HSE06 on r²SCAN+rVV10 geometries gives the N-on-O substitutional defect at a head-to-tail 90° domain wall parallel to (011) in polar o-phase (Pca21) HfO2 (a twin that exchanges b and c, by the operation (a,c,b), charge -1, defect at (0.25, 0.75, 0.25) of the non-polar parent's cell, O site 3-fold in one domain and 4-fold in the other, one defect per 74 Å² of wall) (remark: not checked against measurements; the periodic cell distorts the wall's potential step; the wall slides freely from some places; a deeper place may be missing; uncorrected for its images' field, which can attract the wall) a defect–wall interaction energy, with attraction counted as positive of 0.061 eV. r²SCAN on r²SCAN+rVV10 geometries predicts that a missing O atom at the 180° domain boundary on (21-30) in wurtzite-phase ZnO (IDB* wall with one kink per 2.5 unit cells, moving by kink propagation, q = 0, wall area per defect 89 Å²) (remark: not checked against measurements) has a defect–wall interaction energy, with attraction counted as positive of 0.104 eV and an abs(ΔE) between the two domains of 0.001 eV. r²SCAN on r²SCAN+rVV10 geometries predicts that a proton forming a bond with one N atom in the 180° (11-20) domain wall of wurtzite-structured AlN (armchair polarity inversion boundary, +1 charge state, one defect for every 107 Å² of boundary) (remark: not checked against measurements; the defect partly reverses its neighbours; uncorrected for its images' field, which can attract the wall) has a defect–wall interaction energy, with attraction counted as positive of 0.421 eV and an abs(ΔE) between the two domains of 0.000 eV. PBEsol on r²SCAN+rVV10 geometries gives Sc in place of Al paired with a vacancy of N at the 180° domain wall on (10-10) in wurtzite AlN (the zigzag inversion boundary IDB*, charge +1, defect at (0.333, 0.667, 0) and (-0.333, 0.333, 0) of the non-polar parent's cell, one defect per 185 Å² of wall) (remark: not checked against measurements; uncorrected for its images' field, which can attract the wall) a defect–wall interaction energy, with attraction counted as positive of 0.329 eV and an abs(ΔE) between the two domains of 0.000 eV. r²SCAN on r²SCAN+rVV10 geometries predicts that Mg in place of Al at the 180° domain wall on (10-10) in wurtzite AlN (the zigzag inversion boundary IDB*, charge -1, one defect per 185 Å² of wall) (remark: not checked against measurements; uncorrected for its images' field, which can attract the wall) has a defect–wall interaction energy, with attraction counted as positive of 0.079 eV and an abs(ΔE) between the two domains of 0.000 eV. HSE06 on r²SCAN+rVV10 geometries predicts that Zr in place of Ti at the head-to-tail 90° domain wall on (101) in tetragonal PbTiO3 (charge 0, defect at (0.5, 0.5, 0.5) of the non-polar parent's cell, one defect per 89 Å² of wall) (remark: not checked against measurements) has a defect–wall interaction energy, with attraction counted as positive of 0.156 eV and an abs(ΔE) between the two domains of 0.006 eV. PBEsol on r²SCAN+rVV10 geometries predicts that Al_Zn at the 180° (21-30) domain wall in wurtzite ZnO (IDB* wall with one kink per 2.5 unit cells, moving by kink propagation, q = +1, wall area per defect 89 Å²) (remark: not checked against measurements; uncorrected for its images' field, which can attract the wall) has a defect–wall interaction energy, with attraction counted as positive of 0.110 eV and an abs(ΔE) between the two domains of 0.001 eV. LDA on r²SCAN+rVV10 geometries gives Hf_Al at the 180° (21-30) domain wall in wurtzite AlN (IDB* wall with one kink per 2.5 unit cells, moving by kink propagation, q = +1, wall area per defect 82 Å²) (remark: not checked against measurements; uncorrected for its images' field, which can attract the wall) a defect–wall interaction energy, with attraction counted as positive of 0.047 eV and an abs(ΔE) between the two domains of 0.000 eV.